DFT results

At the PBEsol+SOC level, tetragonal Ti4TaCo3 (P4/mmm) shows a calculated VBM–CBM gap of 0.00 eV.
According to HISS, Nb2RuAg (P4/mmm) has a calculated VBM–CBM gap of 0.00 eV.
Experimentally, unstrained Ti2Rh (phase not stated) has a band gap of 0 eV (a metal, no gap). At the DFT-HSE06 level, Ti2Rh (I4/mmm) (-1.2% biaxial strain in the (001) plane) shows a calculated VBM–CBM gap of 0.00 eV.
According to DFT-PBEsol, orthorhombic Mg2SbAsO6 (Cmcm) has a calculated VBM–CBM gap of 3.13 eV.
At the DFT-HSE06 level, orthorhombic Sc3GaN4 (Cmmm) shows a calculated VBM–CBM gap of 1.59 eV.
At the DFT-PBEsol level, ZnInAlS4 (I-4) (-3% biaxial strain in the (100) plane) shows a calculated VBM–CBM gap of 2.01 eV.
According to HSE03, tetragonal CoNiZn2 (P4/mmm) has a calculated VBM–CBM gap of 0.00 eV.
At the WC level, Sn2SeTe (P4/nmm) (on the lattice of Pb2SeTe) shows a calculated VBM–CBM gap of 0.00 eV.